First-principles data

Compound  Symmetry  Functional  Enthalpy of mixing ΔH_mix from the Cmmm end members SrCa3S4 and SrCa3Te4 [meV/atom]
SrCa3Te3S  Amm2  vdW-DF-cx  40.36